Simulation summary

r²SCAN on r²SCAN+rVV10 geometries run on monoclinic HfO₂(1̄11) hydroxylated to 2.3 bridged and 2.3 terminal OH groups/nm², O atom (in C9H17HfN2O3; bonded to O and C) of the adsorbed product of the step O-Hf(C5H5)(NMe2)2* + O3 → O-Hf(C5H5)(NMe2)(NMeCH2-OOOH)* (earlier: HfCp(NMe2)3 binds at O-H and loses NMe2 as HNMe2), θ = 0.76 nm⁻² (remark: the product may have lower forms) finished: Q_Bader of O (ground state) = -0.52 e